Computed values

Task: estimate the DFT (r2SCAN) result for ordered CaTe0.25Se0.75 (Pm-3m) (remark: doubtful: it includes the strain energy of another functional's geometry).
Answer: excess enthalpy over a mechanical mixture of Fm-3m CaSe and Fm-3m CaTe 38.56 meV per atom